Task: estimate the PET-OMat-S (machine-learned potential) result for orthorhombic Pd4Y3As4 (Immm).
Answer: formation energy per atom -0.99 eV atom⁻¹